We ran DD-r2SCAN on a vacancy of Al next to a vacancy of O in α-Al2O3 (R-3c) (in its lowest form at each charge) (remark: not checked against measurements) and found that its lowest of the three principal elastic dipole components, charge -1, Fermi level pinned to the VBM (positive = lattice dilation) is 2.3 eV, its intermediate principal value of the force dipole tensor (elastic dipole, positive for dilation of the crystal) in the -1 charge state, E_F at the valence band top is 5.7 eV and its maximum principal elastic dipole, charge -1, E_F − E_VBM = 0 (positive for expansion) is 14.2 eV.

When the C_i defect in diamond cubic silicon (Fd-3m) (charge +1, spin 1/2, about C2v symmetry, nucleus: Si with 1 C at 1.85 Å and 3 Si at 2.34 to 2.45 Å, 1.85 Å from the atom with the most spin, mean of 2 alike) is calculated with r2SCAN on HSE06 geometries, the spin-up minus spin-down electron count in the atom's Voronoi cell is 0.008 electrons.

We ran RPBE//r2SCAN+rVV10 on the reaction O-H* + Ta(NMe2)5 → O-Ta(NMe2)4* + HNMe2 (first ligand exchange) on a-HfO2 surface, OH coverage 6.7 nm⁻² (1.19 nm² cell) (remark: r2SCAN+rVV10 missed its lab check on barriers; a barrierless path may exist; one patch of a glass that a learned potential made) and found that its ΔE_TS with reactants at infinite separation as reference is 1.69 eV, its backward barrier from the adsorbed products is 0.43 eV and its overall kinetic barrier for reaction and desorption (largest cumulative climb between any state and a later one) is 1.69 eV.

When the gas-phase ligand exchange Ir(acac)(CO)2 + AlH3 → IrH(CO)2 + AlH2(acac) (acac: acetylacetonate) is calculated with ωB97X-D3(BJ), the molar entropy of the transition structure for elementary step 1 of 2 on the singlet PES relative to the separated reactants (298 K, 1 bar) is -162.3 J/(mol K) and the zero-point part of the activation enthalpy with respect to the separated reactants in step 1 of the 2-step singlet mechanism is 8.8 kJ/mol.

We ran rev-vdW-DF2 on an adlayer of atomic P on Si-terminated IrSi(011) (axes b < a < c) (1.57 nm² cell) (remark: not checked against measurements; lies above a mixture of thinner and denser layers in rev-vdW-DF2) and found that its mean formation energy per adsorbate at 2.5 per nm², against PH3(g) and H2(g) is -0.84 eV and its mean formation energy per adsorbate at 12.7 per nm², against PH3(g) and H2(g) is -0.70 eV.

We ran LAK on r2SCAN geometries on an In atom (neighbours O at 2.09, 2.15, 2.21 and 2.32 Å; nearest metal Ga at 3.00 Å; 2.01 Å from the defect) with the most spin in its sphere at an O vacancy (charge +1; the missing O was bonded to 2 In and 1 Ga; nearest metals In at 2.0 Å, In at 2.2 Å, Ga at 2.8 Å, Zn at 3.8 Å and Zn at 4.0 Å) in reduced-density amorphous InGaZnO4 (ρ = 5.53 g cm⁻³) (remark: not checked against measurements; a learned potential made the glass; the isotropic part lacks core polarization; this form is never the stable one in HSE06) and found that its ¹¹⁵In hyperfine tensor average (A_xx + A_yy + A_zz)/3 is 3490 MHz, its weakest principal hyperfine coupling to the indium-115 nucleus is 3403 MHz, its principal value of A(¹¹⁵In) with the second-largest magnitude is 3409 MHz and its principal value of A(¹¹⁵In) with the largest magnitude is 3657 MHz.

We ran HISS on an O vacancy with added 2 F near the interface of amorphous HfO2 on amorphous InGa3Zn2O8 (0.7 Å into the amorphous InGa3Zn2O8 from interface 1) (remark: one site in one model; a nearby site is lower; a lower state of another sort isn't counted; a lower structure may be missing; not checked against measurements) and found that its −ΔE for the capture of 2 free F atoms, E_F at the VBM of a-InGa3Zn2O8 is 2.02 eV and its total binding energy with respect to 2 isolated F atoms (positive = stable), Fermi level at the middle of the a-InGa3Zn2O8 band gap is 5.83 eV.

We ran ωB97X-D3(BJ) on gaseous ZrCl3(dmp)⁻ (doublet, anion of: trichloro(3-dimethylaminopropyl)zirconium) and found that its vibrational zero-point energy is 4.660 eV.

We ran ωB97M-V//ωB97X-D3(BJ) on gaseous Ga(CH2SiMe3)Cl2 (name: dichloro(trimethylsilylmethyl)gallium) (remark: not checked against measurements) and found that its adiabatic IE is 9.44 eV, its EA_ad is 1.24 eV and its VDE (anion) is 2.40 eV.

When the Σ51 (551)[1-10] symmetric tilt grain boundary in diamond-cubic Ge is calculated with r2SCAN (remark: not checked against measurements), the work of separation from the relaxed surface energies of the pristine crystal is 2.05 J/m^2 and the perfect-crystal cleavage energy for the planes of the boundary is 2.46 J/m^2.

We ran r2SCAN with HSE06 band edges + a polaron self-interaction correction on the Gd_Zr defect in HZO (P2_1) (an ordered alloy, in the growth that favours it most, with chemical potentials relative to the elements of -7.92 eV for Gd and -9.04 eV for Zr) (remark: the guest's 4f shell is frozen; not checked against measurements) and found that its E_f(q = 0, E_F = E_VBM) is 1.87 eV.

We ran rev-vdW-DF2//r2SCAN+rVV10 on the reaction Ge2H6 → GeH3* + GeH3* on p(2×2) asymmetric-dimer structure of clean Si0.5Ge0.5(100) (1.22 nm² cell) (remark: not checked against measurements; one random arrangement of the alloy) and found that its ΔE_rxn (separated reactants → adsorbed products) is -1.85 eV.

When the O_i defect in hcp ruthenium metal (P6_3/mmc) (in the lowest form on its migration path) is calculated with PBEsol (remark: this method missed its lab check), the P_min, lowest principal value of the elastic dipole tensor P_ij (P > 0 for expansion) is 19.0 eV, the middle principal value of the elastic dipole tensor P_ij (positive = expands the crystal) is 19.0 eV and the largest eigenvalue of the defect force-dipole tensor (positive when the defect expands the lattice) is 32.9 eV.

When Ta((CH3)3CN)(NH)* dissociation to Ta(NH)* + (CH3)3CN* on ε-TaN(10-11) (N-terminated) is calculated with harmonic transition-state theory on RPBE//rev-vdW-DF2 (remark: the saddle has no imaginary mode on a rigid slab), the log10 k_f(200 °C) in s⁻¹ is -3.4, the log10 k_f(300 °C) in s⁻¹ is -0.7, the log10 k_f(400 °C) in s⁻¹ is 1.2 and the log10 k_b (s⁻¹ per site, unit coverages) at 300 °C is 1.1.

When a vacancy of In in CuAu-I ordered InGaAs2 (P-4m2) (net spin 2 μB at charge -1 and 1 μB at charge -2) is calculated with HSE06, the charge-state transition level (-2/-1) referenced to the VBM is 0.49 eV and the charge-state transition level (-2/-1) under the CBM is 0.14 eV.

We ran PBEsol on wurtzite GaN with Ca on 12.5% of the cation sites and Hf on 12.5% of the cation sites (stress-free, one quasi-random Ga36Ca6Hf6N48 cell) (remark: not checked against measurements) and found that its unit-cell edge length a is 3.312 Å and its lattice parameter c is 5.253 Å.

We ran rev-vdW-DF2//r2SCAN+rVV10 on tetrakis(dimethylamido)hafnium adsorbed on a full inhibitor layer of dichlorodimethylsilane (bound by SiMe2Cl2 + H* → SiC2H6Cl* + HCl; 2.6 per nm²) on amorphous Si3N4 with 4.3 NH2 and 4.3 NH per nm² (1.16 nm² cell) (remark: not checked against measurements; one patch of a glass that a learned potential made; the slab has a lower form) and found that its adsorption energy of the intact molecule, negative when bound is -0.68 eV.

When gas-phase dissociative attachment (e + CF3CF=CHF → H + CF3CFCF⁻) (parent molecule: (Z)-1,2,3,3,3-pentafluoropropene) is calculated with ωB97M-V//ωB97X-D3(BJ) (remark: not checked against measurements), the 0 K thermochemical limit for the reaction is 2.13 eV.

When the gas-phase ion-pair formation e⁻ + PhCOOH → C7H5O2⁺ (SMILES [O]C(=O)c1ccccc1) (rearranged) + H⁻ + e⁻ (parent molecule: benzoic acid) is calculated with PBE0-D3(BJ)//ωB97X-D3(BJ) (remark: not checked against measurements), the 0 K thermochemical limit for the reaction is 11.43 eV.

We ran PBEsol on r2SCAN geometries on the W_Co defect in cobalt disilicide (Fm-3m) (rich limits set by the pure elements or spontaneous vacancies, ignoring other compounds) (remark: not checked against measurements) and found that its dissolution energy of W from bulk W (Co-rich) is 3.48 eV and its dissolution energy of W from bulk W (Si-rich) is 1.75 eV.

We ran r2SCAN+rVV10//rev-vdW-DF2 on scission of surface-bound Ti(HBr)(NH)Br3 into surface-bound Ti(NH)Br3 and HBr on the N/Ti termination of TiN(100) (remark: the same calculation in rev-vdW-DF2 missed its lab check; freeing the products takes more than this barrier; a reactant or product has no intact minimum) and found that its activation barrier relative to the adsorbed reactant is 0.13 eV.

When the Σ19(532) STGB with a [-111] tilt axis in bcc-Mo is calculated with PBEsol (remark: not checked against measurements), the work of separation is 4.95 J/m^2.

We ran r2SCAN+rVV10 on one Ne atom in amorphous sp²-bonded BN (at one cell's bottleneck, in a ring of 8 B and 8 N atoms, centred 2.15 Å from the nearest atom of the undisturbed glass, closest contact Ne to N 2.33 Å, at the transition state) (remark: the glass is a bond-switching model) and found that its Bader topological charge of Ne is -0.05 e, its largest single-atom displacement of the glass network is 0.18 Å and its E_strain (glass) is 0.14 eV.

When the Al vacancy on the Al/Ru-terminated (110) surface of Os2Al3-type Ru2Al3 (ideal cut) is calculated with RPBE (remark: the same calculation in r2SCAN missed its lab check on pure metals' adatoms; its lowest form is Ru vacancy plus Ru on Al's site; this ideal face wouldn't be stable in equilibrium; uses lower magnetic states in which it wasn't relaxed), the migration energy E_m for motion along [-110] is 0.59 eV, the total activation energy of diffusion (E_form + E_mig) in the [-110] direction, stoichiometric crystal at 300 °C is 2.17 eV, the energy barrier for migration parallel to [-110] from the lowest metastable minimum on the path is 0.37 eV, the migration barrier perpendicular to [-110] is 1.38 eV, the total activation energy of diffusion (E_form + E_mig), direction perpendicular to [-110], stoichiometric crystal at 300 °C is 2.96 eV and the migration barrier across [-110] relative to the lowest metastable state on the path is 1.17 eV.